MnCoIrSn (Pmmm) by PBEsol -> electronic density of states near the Fermi level (within about 0.2 eV) 0.702 states/eV per atom, average Fermi velocity 2.223 10⁵ m/s, spin polarization ratio near the Fermi energy 3.75 %, maximum site-projected spin moment 3.432 μB